formula; case; theory; remark; result
Ti(NMe2)4 adsorbed on fluorinated monoclinic ZrO2(-111), with 18.0 F per nm²; molecular adsorption, coverage 0.75 nm⁻²; r2SCAN+rVV10; "the surface is metastable, as it has a lower form; a bond of the surface opens"; "energy cost of deforming the surface to its adsorbed geometry 1.70 eV; adsorbate strain energy (distortion/interaction analysis) 1.27 eV; interaction energy of the deformed adsorbate and surface -4.21 eV; nonlocal dispersion component of E_ads -0.86 eV"
MeCHO adsorbed on amorphous SiO2 with 2.1 OSiMe3 and 2.1 OH per nm²; coverage 0.69 per nm², intact; r2SCAN+rVV10; "distant slab atoms move, so it may depend on the cell's size; one small patch, and a learned potential made the glass; the surface is metastable, as it has a lower form; at best metastable, as a reacted form is lower in r2SCAN+rVV10"; "energy cost of deforming the surface to its adsorbed geometry 0.18 eV; adsorbate strain energy (distortion/interaction analysis) 0.02 eV; interaction energy of the deformed adsorbate and surface -0.82 eV; nonlocal dispersion component of E_ads -0.23 eV"
SiH2(NEt2)2 adsorbed on hydroxylated anatase TiO2(001), with 4.7 terminal OH per nm²; coverage 0.39 per nm², intact; r2SCAN+rVV10; "the real surface's reconstruction is left out; at best metastable, as a reacted form is lower in r2SCAN+rVV10"; "energy cost of deforming the surface to its adsorbed geometry 0.02 eV; adsorbate strain energy (distortion/interaction analysis) 0.02 eV; interaction energy of the deformed adsorbate and surface -0.88 eV; nonlocal dispersion component of E_ads -0.55 eV"
H2 adsorbed on amorphous Al2O3 with 7.2 F per nm²; molecular adsorption, coverage 0.90 nm⁻²; r2SCAN+rVV10; "one small patch, and a learned potential made the glass; the surface is metastable, as it has a lower form"; "energy cost of deforming the surface to its adsorbed geometry 0.03 eV; adsorbate strain energy (distortion/interaction analysis) 0.00 eV; interaction energy of the deformed adsorbate and surface -0.22 eV; nonlocal dispersion component of E_ads -0.04 eV; ΔZPE of adsorption 0.11 eV; highest harmonic wavenumber of the adsorbate 4298 cm-1"
Sn(NMe2)4 adsorbed on Si(111), with one CH3 on each top Si atom; molecular adsorption, coverage 0.87 nm⁻²; r2SCAN+rVV10; -; "energy cost of deforming the surface to its adsorbed geometry 0.00 eV; adsorbate strain energy (distortion/interaction analysis) 0.02 eV; interaction energy of the deformed adsorbate and surface -0.55 eV; nonlocal dispersion component of E_ads -0.42 eV"
benzotriazole adsorbed on TiN(111), with a full layer of O in the places of the next N, and H on one O in three; molecular adsorption, coverage 1.08 nm⁻²; r2SCAN+rVV10; an idealized termination; "energy cost of deforming the surface to its adsorbed geometry 0.08 eV; adsorbate strain energy (distortion/interaction analysis) 0.10 eV; interaction energy of the deformed adsorbate and surface -1.18 eV; nonlocal dispersion component of E_ads -0.43 eV"
SiH4 on Cl-terminated Ge(111), all top-layer Ge dangling bonds capped by Cl; molecular adsorption, coverage 0.80 nm⁻²; r2SCAN+rVV10; -; "energy cost of deforming the surface to its adsorbed geometry 0.00 eV; adsorbate strain energy (distortion/interaction analysis) 0.00 eV; interaction energy of the deformed adsorbate and surface -0.13 eV; nonlocal dispersion component of E_ads -0.09 eV; ΔZPE of adsorption 0.02 eV; highest harmonic wavenumber of the adsorbate 2240 cm-1"
CF on hydroxylated monoclinic HfO2(-111) with 2.3 terminal and 2.3 bridging OH per nm²; molecular adsorption, coverage 0.76 nm⁻²; r2SCAN+rVV10; at best metastable, as a reacted form is lower in r2SCAN+rVV10; "energy cost of deforming the surface to its adsorbed geometry 1.23 eV; adsorbate strain energy (distortion/interaction analysis) 0.12 eV; interaction energy of the deformed adsorbate and surface -3.78 eV; nonlocal dispersion component of E_ads -0.16 eV; ΔZPE of adsorption 0.11 eV; highest harmonic wavenumber of the adsorbate 1149 cm-1"
NiCp2 adsorbed on Ru(0001), with a full layer of H in fcc hollows; coverage 0.99 per nm², intact; r2SCAN+rVV10; -; "energy cost of deforming the surface to its adsorbed geometry 0.00 eV; adsorbate strain energy (distortion/interaction analysis) 0.01 eV; interaction energy of the deformed adsorbate and surface -0.76 eV; nonlocal dispersion component of E_ads -0.49 eV"
HfI4 on the Co(0001) surface covered by one monolayer of H occupying fcc threefold hollows; molecular adsorption, coverage 1.19 nm⁻²; r2SCAN+rVV10; -; "energy cost of deforming the surface to its adsorbed geometry 0.01 eV; adsorbate strain energy (distortion/interaction analysis) 0.00 eV; interaction energy of the deformed adsorbate and surface -0.67 eV; nonlocal dispersion component of E_ads -0.57 eV; ΔZPE of adsorption 0.00 eV; highest harmonic wavenumber of the adsorbate 218 cm-1"
imidazole adsorbed on bare W(110); molecular adsorption, coverage 0.88 nm⁻²; r2SCAN+rVV10; -; "energy cost of deforming the surface to its adsorbed geometry 0.36 eV; adsorbate strain energy (distortion/interaction analysis) 4.28 eV; interaction energy of the deformed adsorbate and surface -7.48 eV; nonlocal dispersion component of E_ads -0.58 eV"
C2H2 adsorbed on Si0.5Ge0.5(100)-(2×1), with one H on each dimer atom; coverage 0.82 per nm², intact; r2SCAN+rVV10; "one random arrangement of the alloy; at best metastable, as a reacted form is lower in r2SCAN+rVV10"; "energy cost of deforming the surface to its adsorbed geometry 0.01 eV; adsorbate strain energy (distortion/interaction analysis) 0.00 eV; interaction energy of the deformed adsorbate and surface -0.15 eV; nonlocal dispersion component of E_ads -0.12 eV; ΔZPE of adsorption 0.02 eV; highest harmonic wavenumber of the adsorbate 3513 cm-1"
HBr adsorbed on β-Si3N4(0001) with 6.0 OH and 6.0 NH per nm²; coverage 0.67 per nm², intact; r2SCAN+rVV10; the surface is metastable, as it has a lower form; "energy cost of deforming the surface to its adsorbed geometry 0.16 eV; adsorbate strain energy (distortion/interaction analysis) 0.03 eV; interaction energy of the deformed adsorbate and surface -0.52 eV; nonlocal dispersion component of E_ads -0.12 eV; ΔZPE of adsorption 0.05 eV; highest harmonic wavenumber of the adsorbate 2034 cm-1"
SiH4 adsorbed on GaAs(110), with one OH on each top Ga and one H on each top As; coverage 0.74 per nm², intact; r2SCAN+rVV10; the surface is metastable, as it has a lower form; "energy cost of deforming the surface to its adsorbed geometry 0.01 eV; adsorbate strain energy (distortion/interaction analysis) 0.01 eV; interaction energy of the deformed adsorbate and surface -0.26 eV; nonlocal dispersion component of E_ads -0.12 eV; ΔZPE of adsorption 0.04 eV; highest harmonic wavenumber of the adsorbate 2257 cm-1"